First-principles data

When an O atom (bonded to 1 In, 1 Ga and 2 Zn; 2.86 Å from the defect) at an O vacancy (charge +2; the missing O was bonded to 1 In and 2 Ga; nearest metals In at 2.2 Å, Ga at 2.4 Å, Ga at 2.8 Å, Ga at 2.9 Å and Zn at 3.0 Å) in amorphous 1:3:2 indium-gallium-zinc oxide is calculated with r²SCAN (remark: such values missed their lab check; a learned potential made the glass), the electric quadrupole coupling constant C_Q of the O-17 nucleus is -2.35 MHz and the η (EFG) is 0.68. We ran r²SCAN on an O atom (bonded to 3 In and 1 Zn at 1.94 to 2.55 Å) in amorphous In-Zn oxide (In:Zn = 1:1) (defect-free, quenched sample 5) (remark: such values missed their lab check; a learned potential made the glass) and found that its electric quadrupole coupling constant C_Q of the O-17 nucleus is -1.37 MHz and its η (EFG) is 0.81. When an O atom (bonded to 1 In and 2 Ga; 3.17 Å from the defect) at an O vacancy holding two H (charge +2; as one H on metal and a hydroxyl; the missing O was bonded to 1 In, 1 Ga and 1 Zn; nearest metals Zn at 1.9 Å, Ga at 2.1 Å, In at 2.9 Å, Ga at 3.3 Å and Ga at 3.3 Å) in amorphous 1:2:1 indium-gallium-zinc oxide is calculated with HSE06 on r2SCAN geometries (remark: such values missed their lab check; a learned potential made the glass), the electric quadrupole coupling constant C_Q of the O-17 nucleus is 6.95 MHz. When an O atom (bonded to 3 In; 3.23 Å from the defect) at an O vacancy (charge 0; the missing O was bonded to 4 In; nearest metals In at 1.6 Å, In at 1.9 Å, In at 2.0 Å, In at 2.7 Å and In at 3.6 Å) in amorphous 4:1:1 indium-gallium-zinc oxide is calculated with LAK on r2SCAN geometries (remark: such values missed their lab check; a learned potential made the glass), the electric quadrupole coupling constant C_Q of the O-17 nucleus is 4.92 MHz. We ran r²SCAN on an O atom (bonded to 2 Ga and 1 Zn; 2.61 Å from the defect) at interstitial H (charge -1; as H on metal; nearest metals Zn at 1.7 Å, Ga at 1.8 Å, Ga at 2.7 Å, Zn at 2.8 Å and Zn at 3.0 Å) in non-crystalline Ga-Zn oxide of metal composition Ga:Zn = 1:2 (remark: such values missed their lab check; a learned potential made the glass; usually not the lowest form at this charge; includes a lasting rearrangement of the glass) and found that its electric quadrupole coupling constant C_Q of the O-17 nucleus is 5.82 MHz and its η (EFG) is 0.60. When an O atom (bonded to 1 In, 1 Ga and 2 Zn; 2.69 Å from the defect) at an O vacancy holding two H (charge 0; as two H on metals; the missing O was bonded to 3 In and 1 Zn; nearest metals In at 2.0 Å, Zn at 2.3 Å, In at 2.5 Å, In at 2.5 Å and Zn at 2.6 Å) in amorphous 2:1:3 indium-gallium-zinc oxide is calculated with HSE06 on r2SCAN geometries (remark: such values missed their lab check; a learned potential made the glass), the electric quadrupole coupling constant C_Q of the O-17 nucleus is -2.62 MHz. When an O atom (bonded to 3 In and 1 Ga; 3.55 Å from the defect) at interstitial H (charge -1; as a hydroxyl; nearest metals Ga at 2.4 Å, In at 2.6 Å, Ga at 2.8 Å, In at 3.0 Å and In at 3.1 Å) in non-crystalline In-Ga oxide of metal composition In:Ga = 2:1 is calculated with HSE06 on r2SCAN geometries (remark: such values missed their lab check; a learned potential made the glass; metals trap two of the electrons, and in HSE06 such forms are almost never as stable as charge +1), the electric quadrupole coupling constant C_Q of the O-17 nucleus is -2.19 MHz. We ran LAK on r2SCAN geometries on an O atom (bonded to 3 In and 1 Zn; 2.95 Å from the defect) at interstitial H (charge -1; as a hydroxyl; nearest metals In at 2.5 Å, In at 2.6 Å, In at 2.8 Å, In at 2.9 Å and In at 3.3 Å) in non-crystalline In-Zn oxide of metal composition In:Zn = 1:2 (remark: such values missed their lab check; a learned potential made the glass; metals trap two of the electrons, and in HSE06 such forms are almost never as stable as charge +1; includes a lasting rearrangement of the glass) and found that its electric quadrupole coupling constant C_Q of the O-17 nucleus is -1.88 MHz. When an O atom (bonded to 3 In; 2.69 Å from the defect) at interstitial H (charge -1; as H on metal; nearest metals In at 1.7 Å, In at 2.0 Å, In at 3.0 Å, In at 3.3 Å and In at 3.4 Å) in amorphous In-Ga oxide (In:Ga = 3:1) is calculated with r²SCAN (remark: such values missed their lab check; a learned potential made the glass; usually not the lowest form at this charge), the electric quadrupole coupling constant C_Q of the O-17 nucleus is 4.86 MHz and the η (EFG) is 0.38. We ran LAK on r2SCAN geometries on an O atom (bonded to 2 Ga and 2 Zn; to 2 Ga and 1 Zn without the defect; 3.00 Å from the defect) at interstitial H (charge -1; as H on metal; nearest metals Ga at 1.6 Å, Ga at 2.7 Å, Zn at 2.8 Å, Zn at 3.0 Å and Ga at 3.0 Å) in non-crystalline Ga-Zn oxide of metal composition Ga:Zn = 2:1 (remark: such values missed their lab check; a learned potential made the glass; usually not the lowest form at this charge; includes a lasting rearrangement of the glass) and found that its electric quadrupole coupling constant C_Q of the O-17 nucleus is -1.92 MHz. When an O atom (bonded to 1 In, 1 Ga and 2 Zn; 2.86 Å from the defect) at an O vacancy (charge +2; the missing O was bonded to 1 Ga and 2 Zn; nearest metals Zn at 1.8 Å, Ga at 2.4 Å, Zn at 2.5 Å, Zn at 2.7 Å and Ga at 2.8 Å) in amorphous 1:3:6 indium-gallium-zinc oxide is calculated with HSE06 on r2SCAN geometries (remark: such values missed their lab check; a learned potential made the glass; includes a lasting rearrangement of the glass), the electric quadrupole coupling constant C_Q of the O-17 nucleus is 4.78 MHz. When an O atom (bonded to 3 Ga at 1.88 to 1.96 Å) in non-crystalline In-Ga oxide of metal composition In:Ga = 1:5 (melt-quench model no. 4, without defects) is calculated with HSE06 on r2SCAN geometries (remark: such values missed their lab check; a learned potential made the glass), the electric quadrupole coupling constant C_Q of the O-17 nucleus is 6.96 MHz.